LAK predicts that YCu2As2 (P-3m1) has an electronic DOS in a window of about ±0.2 eV centered on the Fermi energy of 0.465 states/eV per atom.
r²SCAN gives Zn<sub>3</sub>CdMgS<sub>5</sub> (R3m) a direction-averaged hole mass m<sub>h</sub> (harmonic mean) of 0.607 m_0, a G<sub>Hill</sub> of 26.48 GPa, an isotropic Young's modulus in the Voigt–Reuss–Hill (VRH) scheme of 70.47 GPa, an elastic tensor component C<sub>11</sub> of 105.5 GPa and an elastic tensor component C<sub>12</sub> of 52.86 GPa.
DFT-LDA gives K2RuO2Cl4 (I4/mmm) (remark: without LO-TO splitting) a highest-frequency Γ mode without LO–TO splitting of 915 cm⁻¹.
GGA-PBEsol gives CuZr<sub>4</sub>Hf (P4/mmm) (remark: without LO-TO splitting) a highest-frequency Γ mode without LO–TO splitting of 187 cm⁻¹.
rVV10 gives MoSnS<sub>4</sub> (Cm) ((100)-plane biaxial strain: +1.5%) a minimum optical phonon frequency ω<sub>min</sub> at the Γ point (imaginary modes negative) of 57.66 cm⁻¹.
HSE gives SnSb2S2Te2 (R3m) a theoretical minimum direct energy gap of 0.203 eV.
r²SCAN predicts that Al<sub>3</sub>Ga<sub>2</sub>P<sub>3</sub>As<sub>2</sub> (R3m) has a static dielectric constant of 10.7.
MACE-MPA-0 (machine-learned potential) predicts that Zn<sub>3</sub>MgS<sub>2</sub>Se<sub>2</sub> (R-3m) (same cell size and shape as MgCd<sub>3</sub>S<sub>2</sub>Se<sub>2</sub>) (remark: without LO-TO splitting) has a highest-frequency Γ mode without LO–TO splitting of 227 cm⁻¹.
r²SCAN predicts that FeB-type HfSi ((100)-plane biaxial strain: +1%) (remark: without LO-TO splitting) has a highest-frequency Γ mode without LO–TO splitting of 397 cm⁻¹.
PET-MAD-S 1.6 (machine-learned potential) predicts that NiMg<sub>2</sub>N<sub>2</sub> (C2/m) (biaxially strained by +3% in the (001) plane, cell otherwise fixed) has an elastic strain energy of 17.75 meV/atom and an average in-plane stress (tensile positive) of 7.442 GPa.
r²SCAN gives Sc<sub>2</sub>CaB<sub>2</sub>O<sub>7</sub> (R32) (under an applied pressure of 2 GPa) a minimum optical phonon frequency ω<sub>min</sub> at the Γ point (imaginary modes negative) of -39.67 cm⁻¹, a direction-averaged optical dielectric constant of 2.699, a directionally averaged long-wavelength refractive index of 1.643 and a linear birefringence (e-ray index minus o-ray index) of 0.016.
optB88-vdW gives AlZn<sub>3</sub> (C2/m) an electronic DOS in a window of about ±0.2 eV centered on the Fermi energy of 0.285 states/eV per atom, a Fermi velocity averaged over the Fermi surface of 13.64 10⁵ m/s, a G<sub>Hill</sub> of 20.52 GPa, an isotropic Young's modulus in the Voigt–Reuss–Hill (VRH) scheme of 56.32 GPa, a Poisson's ratio (Hill) of 0.372 and a polycrystalline longitudinal sound velocity of 4.079 km s⁻¹.